First-principles data

| formula | space group | method | remark | energy relative to the composition-weighted average of Ga2Se5 and Ga2S5 in their I4/m forms [meV per atom] |
|---|---|---|---|---|
| Ga2SeS4 | I4/m | LC-ωPBE | doubtful: it includes the strain energy of another functional's geometry | -113.5 |
| Ga2Se3S2 | Cm | PBEsol | doubtful: the cell and its end members may not have kept one structure | -26.40 |